Calculated properties

Formula; Symmetry; Functional; Result
ScVO3; Pnma, #62; r2SCAN+U; K_0 202 GPa
Ba4Y2Cu6NiO15; Cmmm, #65; DFT (r2SCAN); mean atomic volume 13.4 A^3/atom